Calculated properties

ωB97M-V//ωB97X-D3(BJ) gives gaseous Te(OiPr)2 (name: diisopropoxotellurium) a Te(5p) character of the attached electron's orbital at the anion's equilibrium geometry of 90 %, an O(2p) character of the attached electron's orbital at the anion's equilibrium geometry of 6 % and a root-mean-square radius of the excess electron's orbital at the optimized anion geometry of 1.7 Å.